Calculations on monoclinic InK4BrCl4 [No. 8] (+2.4% equibiaxial strain in (001)) with r2SCAN yield a lattice constant a of 14.58 angstrom, a b lattice parameter of 6.527 angstrom, a unit-cell edge length c of 10.19 angstrom, a density ρ of 2.456 g/cm³, an average distance from each atom to its closest neighbor of 3.151 angstrom and a shortest In nearest-neighbour distance of 3.183 angstrom. Calculations on Sc2HfNiCu2Al3 [Amm2] with r2SCAN yield a lattice constant a of 3.510 angstrom, a b lattice parameter of 11.98 angstrom, a unit-cell edge length c of 6.885 angstrom, a density ρ of 6.139 g/cm³ and an average distance from each atom to its closest neighbor of 2.579 angstrom. Calculations on monoclinic Pb4K4As2SbP [No. 8] with r2SCAN yield a lattice constant a of 26.14 angstrom, a b lattice parameter of 4.341 angstrom, a unit-cell edge length c of 7.529 angstrom, a density ρ of 5.221 g/cm³, an average distance from each atom to its closest neighbor of 2.962 angstrom and a lattice angle β of the conventional cell of 106.5 °. Calculations on rhombohedral Al4In3P4As3 [No. 160] with HSE06 yield a lattice constant a of 4.050 angstrom, a unit-cell edge length c of 69.91 angstrom, a density ρ of 4.019 g/cm³, an average distance from each atom to its closest neighbor of 2.455 angstrom, a shortest P nearest-neighbour distance of 2.374 angstrom and a longest P bond length in the first coordination shell of 2.555 angstrom.